First-principles data

* CaAgGa4 (C2/m), (001) surface, 15.5 Å film: HSE06 hybrid DFT (remark: doubtful: it includes the strain energy of another functional's geometry) γ_surf 0.95 J/m^2
* cubic pyrochlore Ca2Nb2O7, Rh_Nb, 1 out of 8: r2SCAN+D3(BJ) cell spin magnetic moment 2 Bohr magnetons, maximum local spin moment 0.829 Bohr magnetons